Simulation summary

ScAl (Pm3̄m, No. 221), unsupported nanowire of diameter 1.52 nm with its axis along [100], made, modeled as a periodic Al₁₆Sc₁₆ cell of 32 atoms by RPBE on rescaled r2SCAN geometries (remark: not checked against measurements) → excess energy over the bulk crystal (0 K) 0.429 eV/atom, excess energy per nominal surface area (0 K) 1.33 J/m²
4H-SiC (P6₃mc, No. 186), Pt_Si defect, 4H polytype, charge -1, spin 3/2, on the hexagonal site of Si, about C3v symmetry, nucleus: C with 4 Si at 1.87 to 1.90 Å, 4.8 Å from the atom with the most spin, mean of 3 alike by DD-PBE0 on HSE06 geometries → isotropic ¹³C hyperfine coupling a 3.93 MHz, axial ¹³C hyperfine coupling b (A∥ = a + 2b) 0.61 MHz, net spin on the atom (in its Voronoi cell) 0.016 electrons